rutile hafnium oxide (space group P42/mnm), H interstitial; HSE06 hybrid DFT; charge-state transition level (−/+) referenced to the VBM: 4.16 eV; charge-state transition level (−/+) under the CBM: 1.48 eV
RbLiMoO4 (space group Cc), Mg on Li's site; r²SCAN with HSE06 band edges (remark: further charges may be stable); charge-state transition level (0/+) referenced to the VBM: 5.22 eV; charge-state transition level (0/+) under the CBM: 0.92 eV
zircon (ZrSiO4), H interstitial adjacent to the Si vacancy; HSE06 hybrid DFT (remark: the host may rearrange around v_Si–H_i(0); the host may rearrange around v_Si(-1); v_Si can rearrange into a lower defect); binding energy (V_Si′ + H_i• ⇌ (V_Si-H_i)×, positive = bound): 2.45 eV
NiAs-type IrSn (space group P63/mmc), neutral Sn vacancy, Sn-rich; r2SCAN meta-GGA (remark: ends as Ir on Sn's site beside a vacancy of Ir); ΔE_f: 3.68 eV
Fe5Ni7 (space group C2/m), (001) face, terminated by Fe2Ni over FeNi2; r2SCAN meta-GGA; E_vac − E_F: 4.61 eV
C17H11NdO11 (space group P-1); r²SCAN+rVV10 (remark: 4f levels left out); energy of exfoliation: 23.1 meV Å⁻²; E_exfol/atom: 36 meV/atom; exfoliation energy without layer relaxation: 30.7 meV Å⁻²; monolayer ionization potential: 5.92 eV
titanium diselenide (space group R-3m); r²SCAN+rVV10; monolayer WF: 5.46 eV; monolayer thickness t (top to bottom atomic plane): 3.04 angstrom; layer strain upon isolation from the bulk: 0.0 %; interlayer spacing in the crystal: 6.28 angstrom; d_min (interlayer, atom to atom): 3.82 angstrom
ordered MgSe0.5S0.5 (space group R-3m); r2SCAN meta-GGA; energy above the convex hull: 19 meV/atom; cohesive energy E_c: 3.78 eV per atom; volumetric mass density: 3.48 g/cm^3